DFT results

- CaSn2 (space group P-3m1), +4.5% uniaxial strain along [11-20]: optPBE-vdW lowest optical phonon at the zone centre (negative if imaginary) 123.5 cm⁻¹
- Al3As3GaSb (space group R3m, no. 160), -2.4% uniaxial strain along [1-100]: PET-OMAD-S (machine-learned potential) lowest optical phonon at the zone centre (negative if imaginary) 42.94 cm⁻¹
- Ag2Au (space group I4/mmm, no. 139), +1% biaxial strain in the (001) plane: r²SCAN lowest optical phonon at the zone centre (negative if imaginary) 81.06 cm⁻¹
- YTiPdCu (space group F-43m): HSE lowest optical phonon at the zone centre (negative if imaginary) 77.37 cm⁻¹
- cubic diamond (carbon), +1.2% uniaxial strain along [111]: GGA-PBEsol lowest optical phonon at the zone centre (negative if imaginary) 1270 cm⁻¹, mean electronic relative permittivity 5.815, long-wavelength refractive index (mean over directions) 2.412, birefringence (extraordinary less ordinary index) 0.031; vs measured: unstrained C (diamond, Fd-3m): electronic permittivity = 5.7, refractive index = 2.419 (visible); unstrained C (graphite, P63/mmc): size of the birefringence = 0.5 (single crystal)
- InKS2 (space group R-3m, no. 166): GGA-PBEsol lowest optical phonon at the zone centre (negative if imaginary) 96.65 cm⁻¹, mean lattice thermal conductivity at 300 K 2.688 W/(m K), lattice thermal conductivity across the c axis at 300 K 2.976 W/(m K), lattice thermal conductivity along the c axis at 300 K 2.111 W/(m K), mean lattice thermal conductivity at 300 K with a single isotope of each element 2.695 W/(m K)
- Hf3TiO8 (space group I-42m): PET-OMAD-S (machine-learned potential) lowest optical phonon at the zone centre (negative if imaginary) 77.21 cm⁻¹
- AlGa2In2N5 (space group Imm2, no. 44): GGA-PBEsol lowest optical phonon at the zone centre (negative if imaginary) 89.97 cm⁻¹